{"formula": "TiSn₂PtTe₈", "sg": "Cm", "xc": "rev-vdW-DF2", "N(E) within ~0.4 eV of E_F [states/eV per atom]": 0.506}
{"formula": "VWMoPd", "sg": "P4mm", "case": "P4mm order with 43% unlike pairs", "xc": "r2SCAN", "N(E) within ~0.4 eV of E_F [states/eV per atom]": 0.652, "energy per atom referenced to the I4mm atomic arrangement [meV/atom]": -36.36}
{"formula": "WMo₁₅", "sg": "Pm3̄m", "xc": "r²SCAN+SOC", "N(E) within ~0.4 eV of E_F [states/eV per atom]": 0.608}
{"formula": "ScCoSiC", "sg": "Pmc21", "xc": "BEEF-vdW", "N(E) within ~0.4 eV of E_F [states/eV per atom]": 0.581}
{"formula": "NbW₃S₃Se₅", "sg": "P3m1", "xc": "r²SCAN-L", "N(E) within ~0.4 eV of E_F [states/eV per atom]": 0.257}
{"formula": "MnAl12", "sg": "Im-3", "case": "at 5 GPa", "xc": "HSE06", "N(E) within ~0.4 eV of E_F [states/eV per atom]": 0.182}
{"formula": "Ta₈Co₃NiAl₁₂", "sg": "R3̄m", "xc": "PBEsol", "N(E) within ~0.4 eV of E_F [states/eV per atom]": 0.738}
{"formula": "V₁₀Ru", "sg": "C2/m", "case": "-2% biaxial strain in the (001) plane", "xc": "HSE06", "N(E) within ~0.4 eV of E_F [states/eV per atom]": 0.896, "total energy per atom referenced to zero strain [meV/atom]": 4.974, "average of the two in-plane principal stresses (tension taken as positive) [GPa]": -2.999}
{"formula": "Sn₂VReS₈", "sg": "Imm2", "xc": "rVV10", "N(E) within ~0.4 eV of E_F [states/eV per atom]": 0.209}
{"formula": "Ag7Au2Sn3", "sg": "P3m1", "case": "on the lattice of Ag7Cu2Sn3", "xc": "r2SCAN", "N(E) within ~0.4 eV of E_F [states/eV per atom]": 0.299}
{"formula": "Sc₈BiSbTe₆", "sg": "Fmm2", "xc": "r2SCAN", "N(E) within ~0.4 eV of E_F [states/eV per atom]": 0.602}
{"formula": "W₃MoSe₄Te₄", "sg": "Pm", "case": "-3% biaxial strain in the (001) plane", "xc": "r²SCAN+D3(BJ)", "N(E) within ~0.4 eV of E_F [states/eV per atom]": 0.260, "total energy per atom referenced to zero strain [meV/atom]": 28.28, "average of the two in-plane principal stresses (tension taken as positive) [GPa]": -6.363}
{"formula": "LaOsAl4", "sg": "Pmma", "xc": "vdW-DF-cx", "N(E) within ~0.4 eV of E_F [states/eV per atom]": 0.415}
{"formula": "MoCrSb4", "sg": "Cm", "case": "+1.2% biaxial strain in the (001) plane", "xc": "HISS", "N(E) within ~0.4 eV of E_F [states/eV per atom]": 0.284, "maximum spin magnetic moment on a single atom [μB]": 3.719}
{"formula": "HfFe2Pd9", "sg": "P4/mmm", "case": "+2% biaxial strain in the (110) plane, other dimensions held", "xc": "HSE06", "N(E) within ~0.4 eV of E_F [states/eV per atom]": 0.325, "electron spin polarization in an energy window around E_F [%]": -16.16, "maximum spin magnetic moment on a single atom [μB]": 3.914}
{"formula": "Nb₂MoIr₃Co₆", "sg": "Pmmm", "xc": "PBEsol", "N(E) within ~0.4 eV of E_F [states/eV per atom]": 0.846, "electron spin polarization in an energy window around E_F [%]": -0.83, "maximum spin magnetic moment on a single atom [μB]": 0.080}